Computed values

When an In atom (bonded to 7 O; 3.22 Å from the defect) at interstitial H (charge -1; as H on metal; nearest metals In at 1.9 Å, In at 2.3 Å, In at 2.7 Å, In at 3.2 Å and Ga at 3.4 Å) in amorphous ternary oxide containing indium and gallium in a mole ratio of 1 to 1 is calculated with LAK on r2SCAN geometries (remark: such values missed their lab check, which had only other elements; a learned potential made the glass; usually not the lowest form at this charge), the indium-115 quadrupolar coupling C_Q is -189 MHz.
We ran r2SCAN with semicore states on an In atom (bonded to 5 O at 2.03 to 2.24 Å) in non-crystalline InGaZnO4 (defect-free, quenched sample 3) (remark: such values missed their lab check, which had only other elements; a learned potential made the glass) and found that its indium-115 quadrupolar coupling C_Q is -305 MHz.
When an In atom (bonded to 5 O; to 6 O without the defect; 3.02 Å from the defect) at an O vacancy (charge +2; the missing O was bonded to 2 In and 2 Zn; nearest metals In at 2.0 Å, Zn at 2.3 Å, Zn at 2.3 Å, In at 3.0 Å and Zn at 3.4 Å) in a-In–Ga–Zn–O with cation ratio In:Ga:Zn = 3:1:1 is calculated with HSE06 on r2SCAN geometries (remark: such values missed their lab check, which had only other elements; a learned potential made the glass; includes a lasting rearrangement of the glass), the indium-115 quadrupolar coupling C_Q is -114 MHz.
We ran r2SCAN with semicore states on an In atom (bonded to 6 O at 2.09 to 2.39 Å) (the higher in coupling of 2 such) in amorphous In-Ga oxide (In:Ga = 3:1) (defect-free, quenched sample 2) (remark: such values missed their lab check, which had only other elements; a learned potential made the glass) and found that its indium-115 quadrupolar coupling C_Q is 186 MHz.
When an In atom (bonded to 5 O; 3.15 Å from the defect) at an O vacancy holding two H (charge +2; as one H on metal and a hydroxyl; the missing O was bonded to 3 In and 1 Ga; nearest metals In at 2.1 Å, Ga at 2.1 Å, In at 2.4 Å, In at 2.6 Å and In at 3.3 Å) in amorphous In-Ga oxide (In:Ga = 2:1) is calculated with r²SCAN (remark: such values missed their lab check, which had only other elements; a learned potential made the glass), the indium-115 quadrupolar coupling C_Q is 234 MHz and the electric-field-gradient (EFG) asymmetry η is 0.18.
When an In atom (bonded to 5 O; to 6 O without the defect; 2.34 Å from the defect) at an O vacancy (charge +2; the missing O was bonded to 2 In and 1 Ga; nearest metals In at 2.3 Å, In at 2.3 Å, Ga at 2.4 Å, Zn at 2.6 Å and Zn at 3.4 Å) in a-In–Ga–Zn–O with cation ratio In:Ga:Zn = 4:2:3 is calculated with r²SCAN (remark: such values missed their lab check, which had only other elements; a learned potential made the glass), the indium-115 quadrupolar coupling C_Q is 247 MHz and the electric-field-gradient (EFG) asymmetry η is 0.09.
When an In atom (bonded to 4 O at 2.06 to 2.10 Å) in a-In–Ga–Zn–O with cation ratio In:Ga:Zn = 3:2:1 (defect-free, quenched sample 2) is calculated with HSE06 on r2SCAN geometries (remark: such values missed their lab check, which had only other elements; a learned potential made the glass), the indium-115 quadrupolar coupling C_Q is 254 MHz.
When an In atom (bonded to 6 O at 2.10 to 2.38 Å) in a-In–Ga–Zn–O with cation ratio In:Ga:Zn = 3:1:2 (defect-free, quenched sample 4) is calculated with LAK on r2SCAN geometries (remark: such values missed their lab check, which had only other elements; a learned potential made the glass), the indium-115 quadrupolar coupling C_Q is -243 MHz.
When an In atom (with a share of the trapped electrons; neighbours O at 2.21, 2.26, 2.31 and 2.65 Å; nearest metal Zn at 2.97 Å; 2.1 Å from the defect) at an O vacancy holding one H (charge -1; as H on metal; the missing O was bonded to 1 In, 1 Ga and 1 Zn; nearest metals Ga at 2.0 Å, In at 2.1 Å, Zn at 2.4 Å, In at 3.2 Å and Zn at 3.5 Å) in a-In–Ga–Zn–O with cation ratio In:Ga:Zn = 1:1:4 is calculated with LAK on r2SCAN geometries (remark: such values missed their lab check, which had only other elements; a learned potential made the glass; it may ionize in a larger cell; metals trap two of the electrons, and in HSE06 such forms are almost never as stable as charge +1), the indium-115 quadrupolar coupling C_Q is -219 MHz and the electric-field-gradient (EFG) asymmetry η is 0.79.
When an In atom (bonded to 5 O; 3.79 Å from the defect) at an O vacancy (charge 0; the missing O was bonded to 2 In and 2 Zn; nearest metals In at 1.4 Å, Zn at 2.2 Å, Zn at 2.6 Å, Zn at 2.6 Å and In at 2.7 Å) in amorphous In-Ga-Zn oxide (In:Ga:Zn = 5:1:6) is calculated with r²SCAN (remark: such values missed their lab check, which had only other elements; a learned potential made the glass), the indium-115 quadrupolar coupling C_Q is 199 MHz and the electric-field-gradient (EFG) asymmetry η is 0.36.
When an In atom (bonded to 5 O; 2.23 Å from the defect) at an O vacancy (charge 0; the missing O was bonded to 4 In; nearest metals In at 1.6 Å, In at 1.8 Å, In at 2.2 Å, In at 2.5 Å and In at 3.6 Å) in non-crystalline In2O3 is calculated with r²SCAN (remark: such values missed their lab check, which had only other elements; a learned potential made the glass), the indium-115 quadrupolar coupling C_Q is -156 MHz and the electric-field-gradient (EFG) asymmetry η is 0.20.
When an In atom (bonded to 5 O; 3.92 Å from the defect) at interstitial H (charge -1; as H on metal; nearest metals In at 2.0 Å, In at 2.1 Å, In at 2.3 Å, Zn at 2.8 Å and Ga at 3.4 Å) in a-In–Ga–Zn–O with cation ratio In:Ga:Zn = 5:1:3 is calculated with HSE06 on r2SCAN geometries (remark: such values missed their lab check, which had only other elements; a learned potential made the glass; usually not the lowest form at this charge), the indium-115 quadrupolar coupling C_Q is -222 MHz.
We ran LAK on r2SCAN geometries on an In atom (with a share of the trapped electrons; neighbours O at 2.27, 2.31, 2.38 and 2.49 Å; nearest metal Ga at 2.88 Å; 3.28 Å from the defect) at an O vacancy holding one H (charge -1; as H on metal; the missing O was bonded to 3 Ga and 1 Zn; nearest metals Ga at 2.0 Å, Ga at 2.2 Å, Ga at 2.4 Å, Zn at 2.4 Å and Ga at 3.0 Å) in a-In–Ga–Zn–O with cation ratio In:Ga:Zn = 1:3:2 (remark: such values missed their lab check, which had only other elements; a learned potential made the glass; it may ionize in a larger cell; metals trap two of the electrons, and in HSE06 such forms are almost never as stable as charge +1; includes a lasting rearrangement of the glass; the sign means little, as η is near 1) and found that its indium-115 quadrupolar coupling C_Q is 164 MHz and its electric-field-gradient (EFG) asymmetry η is 0.95.
We ran r²SCAN on an In atom (bonded to 6 O; 2.64 Å from the defect) at interstitial H (charge +1; as a hydroxyl; nearest metals Zn at 2.5 Å, Zn at 2.6 Å, In at 2.6 Å, In at 2.6 Å and Zn at 2.8 Å) in amorphous ternary oxide containing indium and zinc in a mole ratio of 1 to 2 (remark: such values missed their lab check, which had only other elements; a learned potential made the glass) and found that its indium-115 quadrupolar coupling C_Q is -86 MHz and its electric-field-gradient (EFG) asymmetry η is 0.57.
We ran LAK on r2SCAN geometries on an In atom (bonded to 6 O; 3.93 Å from the defect) at an O vacancy holding one H (charge +1; as H on metal; the missing O was bonded to 3 In and 1 Zn; nearest metals Zn at 1.9 Å, In at 2.2 Å, In at 2.3 Å, In at 2.7 Å and Zn at 3.6 Å) in amorphous In-Ga-Zn oxide (In:Ga:Zn = 1:1:2) (remark: such values missed their lab check, which had only other elements; a learned potential made the glass; includes a lasting rearrangement of the glass) and found that its indium-115 quadrupolar coupling C_Q is 189 MHz.
We ran r²SCAN on an In atom (bonded to 6 O; 2.61 Å from the defect) at interstitial H (charge +1; as a hydroxyl; nearest metals In at 2.4 Å, Zn at 2.5 Å, In at 2.6 Å, Zn at 2.9 Å and In at 3.2 Å) in amorphous ternary oxide containing indium and zinc in a mole ratio of 5 to 1 (remark: such values missed their lab check, which had only other elements; a learned potential made the glass) and found that its indium-115 quadrupolar coupling C_Q is 115 MHz and its electric-field-gradient (EFG) asymmetry η is 0.81.
When an In atom (bonded to 4 O and 1 H; to 5 O without the defect; 2.17 Å from the defect) at an O vacancy holding one H (charge +1; as H on metal; the missing O was bonded to 3 In and 1 Zn; nearest metals Zn at 1.9 Å, In at 2.2 Å, In at 2.4 Å, In at 2.6 Å and In at 3.5 Å) in a-In–Ga–Zn–O with cation ratio In:Ga:Zn = 2:1:1 is calculated with HSE06 on r2SCAN geometries (remark: such values missed their lab check, which had only other elements; a learned potential made the glass), the indium-115 quadrupolar coupling C_Q is 422 MHz.
When an In atom (bonded to 6 O; 3.57 Å from the defect) at an O vacancy (charge 0; the missing O was bonded to 2 In and 1 Ga; nearest metals Ga at 1.8 Å, In at 2.1 Å, In at 2.6 Å, In at 3.1 Å and In at 3.2 Å) in a-In–Ga–Zn–O with cation ratio In:Ga:Zn = 10:1:1 is calculated with HSE06 on r2SCAN geometries (remark: such values missed their lab check, which had only other elements; a learned potential made the glass; it may ionize in a larger cell), the indium-115 quadrupolar coupling C_Q is -216 MHz.
When an In atom (bonded to 5 O; to 6 O without the defect; 2.67 Å from the defect) at an O vacancy holding one H (charge -1; as H on metal; the missing O was bonded to 2 In, 1 Ga and 1 Zn; nearest metals Zn at 1.8 Å, In at 1.8 Å, Zn at 2.5 Å, In at 2.7 Å and In at 3.5 Å) in a-In–Ga–Zn–O with cation ratio In:Ga:Zn = 4:1:1 is calculated with LAK on r2SCAN geometries (remark: such values missed their lab check, which had only other elements; a learned potential made the glass; it may ionize in a larger cell; metals trap two of the electrons, and in HSE06 such forms are almost never as stable as charge +1), the indium-115 quadrupolar coupling C_Q is 203 MHz.
We ran r²SCAN on an In atom (bonded to 5 O; 3.91 Å from the defect) at an O vacancy (charge 0; the missing O was bonded to 1 In, 1 Ga and 2 Zn; nearest metals Zn at 1.5 Å, Ga at 1.7 Å, In at 1.9 Å, Zn at 2.6 Å and Zn at 3.6 Å) in amorphous In-Ga-Zn oxide (In:Ga:Zn = 2:1:2) (remark: such values missed their lab check, which had only other elements; a learned potential made the glass) and found that its indium-115 quadrupolar coupling C_Q is -238 MHz and its electric-field-gradient (EFG) asymmetry η is 0.58.
When an In atom (bonded to 6 O at 2.01 to 2.55 Å) in amorphous In-Ga oxide (In:Ga = 1:2) (defect-free, quenched sample 1) is calculated with LAK on r2SCAN geometries (remark: such values missed their lab check, which had only other elements; a learned potential made the glass), the indium-115 quadrupolar coupling C_Q is -236 MHz.
We ran r²SCAN on an In atom (bonded to 5 O and 1 H; to 5 O without the defect; 2.01 Å from the defect) at an O vacancy holding two H (charge +2; as one H on metal and a hydroxyl; the missing O was bonded to 1 In, 2 Ga and 1 Zn; nearest metals Ga at 1.7 Å, Ga at 2.2 Å, In at 2.4 Å, Zn at 2.5 Å and Zn at 3.6 Å) in a-In–Ga–Zn–O with cation ratio In:Ga:Zn = 1:2:1 (remark: such values missed their lab check, which had only other elements; a learned potential made the glass) and found that its indium-115 quadrupolar coupling C_Q is -271 MHz and its electric-field-gradient (EFG) asymmetry η is 0.83.
When an In atom (neighbours O at 2.10, 2.16, 2.17, 2.18, 2.28 and 2.32 Å; nearest metal Zn at 3.10 Å; 3.83 Å from the defect) at interstitial H (charge +1; as a hydroxyl; nearest metals In at 2.5 Å, In at 2.6 Å, In at 2.9 Å, In at 3.2 Å and Zn at 3.2 Å) in amorphous ternary oxide containing indium and zinc in a mole ratio of 1 to 1 is calculated with HSE06 on r2SCAN geometries (remark: such values missed their lab check, which had only other elements; a learned potential made the glass; includes a lasting rearrangement of the glass), the indium-115 quadrupolar coupling C_Q is 57 MHz and the electric-field-gradient (EFG) asymmetry η is 0.34.
We ran r2SCAN with semicore states on an In atom (bonded to 6 O at 2.09 to 2.37 Å) in a-In–Ga–Zn–O with cation ratio In:Ga:Zn = 2:3:1 (defect-free, quenched sample 1) (remark: such values missed their lab check, which had only other elements; a learned potential made the glass) and found that its indium-115 quadrupolar coupling C_Q is 218 MHz.